When Cu1 Li1 Sc2 Se4 in I4̄2m (+1.8% shear deformation between [100] and [001]) is calculated with HSE, the theoretical direct gap Eg,dir is 2.639 eV. When Cd1 Na1 P1 Se4 in I4̄ is calculated with GGA-PBEsol, the theoretical direct gap Eg,dir is 2.213 eV.